Simulation summary

formula	symmetry	case	method	result
Mo2RhPt	P4/mmm, #123	-	PET-OMAD-S (machine-learned potential)	bulk modulus K 272 GPa
Al2BAs3	P3m1, #156	at 4.5 GPa	MN12-SX	calculated band gap 1.41 eV